According to HSE, monoclinic ZnB6N6 (space group Cm, #8) has a theoretical energy band gap of 0.00 eV.